First-principles data

Q: What does r²SCAN give for NaCl-type BiLa?
A: The heat of formation is -1.30 eV atom⁻¹.
In the lab, BiLa (Fm-3m) shows a formation enthalpy of -53 kcal/mol (NaCl type).

Q: What does r²SCAN+rVV10 give for AsInSi (space group Imm2, #44)?
A: The heat of formation is -0.15 eV atom⁻¹.

Task: estimate the r²SCAN result for BiO$_{4}$P (space group P2$_{1}$/m, #11).
Answer: heat of formation -2.09 eV atom⁻¹
Experimentally, BiO4P (monoclinic, P21/c) has a formation enthalpy of -1173 kJ/mol.

Task: estimate the r²SCAN result for DyV2Ga4 (space group I4/mmm).
Answer: heat of formation -0.52 eV atom⁻¹

Task: estimate the r²SCAN result for FeGe$_{3}$Sc$_{3}$ (space group C2/m, #12).
Answer: heat of formation -0.74 eV atom⁻¹

Q: What does r²SCAN give for scheelite-type BaMoO$_{4}$?
A: The heat of formation is -2.76 eV atom⁻¹.
Experiment gives it a formation enthalpy of -373.8 kcal/mol (298 K).

Q: What does r²SCAN+rVV10 give for Cd$_{4}$HgTe$_{5}$ (space group I$\bar{4}$, #82)?
A: The heat of formation is -0.44 eV atom⁻¹.

Task: estimate the vdW-DF-cx result for AlSb$_{3}$Zr$_{2}$ (space group P$\bar{4}$m2, #115).
Answer: heat of formation -0.63 eV atom⁻¹

Q: What does r²SCAN give for Mg$_{2}$O$_{4}$V (space group I4$_{1}$/amd, #141)?
A: The heat of formation is -2.81 eV atom⁻¹.

Q: What does r²SCAN give for C$_{4}$Nb$_{3}$Zr (space group R$\bar{3}$m, #166)?
A: The heat of formation is -0.74 eV atom⁻¹.

Task: estimate the r²SCAN result for CFO$_{2}$Rb (space group P2$_{1}$/m, #11).
Answer: heat of formation -1.95 eV atom⁻¹

Task: estimate the r²SCAN+U result for TiV15O24 (space group P1).
Answer: heat of formation -2.56 eV atom⁻¹